First-principles data

Q: What does DFT-PBE give for Mg$_{2}$Li$_{3}$ (100) (space group No. 12) (14.4 Å film)?
A: The mean distance to the nearest neighbour is 2.925 Å, the distance between the film's outermost nuclei is 12.14 Å and the shortest distance between two atoms is 2.911 Å.

Task: estimate the DFT-PBE result for AlScYN$_{3}$ (11-20) (space group No. 156) (8.0 Å film).
Answer: ionization potential 3.2 eV

Task: estimate the DFT-r2SCAN result for a neutral O vacancy defect (site 2 of 4) in ordered Mg$_{2}$Hf$_{0.5}$Ti$_{0.5}$O$_{4}$ (space group No. 17) (28-atom cell, from the pure elements).
Answer: defect formation energy 6.9 eV

Q: What does DFT (LDA) give for CuPt (110) (space group No. 99) (3.9 Å film)?
A: The work function is 5.8 eV.

Q: What does DFT-PBEsol give for Ag$_{3}$Mg (100) (space group No. 139) (6.1 Å film)?
A: The surface energy is 1.1 J/m².

Task: estimate the DFT-HSE06 result for willemite-II Si3N4 (space group I-43d).
Answer: calculated widest gap near the Fermi level 5.566 eV and calculated gap between filled and empty levels 5.566 eV
Experimentally, Si3N4 (amorphous) has a band gap of 5.0 eV (stoichiometric).

Task: estimate the PBE+D3(BJ) result for Zr2S3Se (space group P-3m1).
Answer: lattice constant a 3.661 Å and lattice constant c 23.20 Å

Q: What does SevenNet-0+D3(BJ) (machine-learned potential) give for B4 magnesium oxide?
A: The energy of formation is -2.7 eV per atom.
Experimentally, MgO (Fm-3m) has a formation enthalpy of -601.6 kJ/mol (298 K, microcrystal).

Task: estimate the PW91 result for SnHgMg$_{6}$ (space group No. 123).
Answer: density of states within about 0.4 eV of the Fermi level 0.378 states/eV per atom

Q: What does PET-OMat-S (machine-learned potential) give for CdHgZnTe3 (space group Imm2)?
A: The energy of formation is -0.4 eV per atom.

Q: What does HSE06+D4 give for a neutral In-on-Lu antisite in a sheet of LuInAsCl (36-atom cell)?
A: The calculated gap between filled and empty levels is 0.879 eV.

Task: estimate the DFT-PBEsol result for the (001) surface of Mg2ZnO3 (space group Immm) (4.5 Å film).
Answer: ionization potential 4.0 eV

Task: estimate the DFT-PBE result for NiMnCoFe (space group No. 99).
Answer: volume 12 Å³ per atom

Q: What does DFT (LDA) give for the (111) surface of fluorite-type PtSn2 (space group Fm-3m) (7.6 Å film)?
A: The density of states within about 0.2 eV of the Fermi level is 0.500 states/eV per atom.

Task: estimate the DFT-r2SCAN result for I substituting for Te (next to 2 Pd and 1 Pt) in PtPdTe2Se2 (space group Pm) (1 in 8).
Answer: lattice constant a 5.179 Å, lattice constant b 3.901 Å, lattice constant c 6.932 Å and change in volume per atom 1.534 %

Task: estimate the SevenNet-0 (machine-learned potential) result for YNbO4 (space group P2/c).
Answer: lowest optical phonon at the zone centre (negative if imaginary) 121.1 cm⁻¹

Q: What does PET-OMAD-S (machine-learned potential) give for ordered Sc$_{0.6}$In$_{0.4}$N (010) (space group No. 71) (4.6 Å film)?
A: The surface energy is 1.0 J/m².

Q: What does DFT-PBEsol give for Sb$_{2}$GaAl$_{2}$As$_{5}$ (space group No. 8)?
A: The mean distance from Sb to its 4 nearest neighbours is 2.787 Å.

Q: What does DFT-r2SCAN give for Cu$_{2}$Pt (space group No. 139)?
A: The energy of formation is -0.1 eV per atom.

Task: estimate the DFT-PBE result for the (110) surface of L10 FePt (space group P4/mmm) (7.6 Å film).
Answer: density of states within about 0.2 eV of the Fermi level 1.030 states/eV per atom and largest spin moment on one atom 3.291 μB

Task: estimate the PBE+D3(BJ) result for neutral interstitial F in ordered W$_{0.25}$Mo$_{0.75}$Se$_{2}$ (space group No. 187) (36-atom cell) (remark: doubtful: the moment doesn't fit the electron count, so bands are partly filled on this k-mesh).
Answer: calculated gap between filled and empty levels 0.000 eV

Q: What does DFT-PBEsol give for ordered Ga$_{0.375}$Al$_{0.625}$P (space group No. 156)?
A: The lattice constant a is 7.705 Å and the lattice constant c is 6.332 Å.

Task: estimate the DFT-PBE result for a neutral Sn vacancy (site 1 of 6) in SiSn (space group P1) (24-atom cell, Si-rich) (remark: doubtful: it includes the strain energy of another functional's geometry).
Answer: defect formation energy 0.9 eV

Q: What does DFT-PBEsol give for P substituting for Sb in ordered AlAs$_{0.5}$Sb$_{0.5}$ (space group No. 115) (1 in 8)?
A: The substitution energy is -0.9 eV.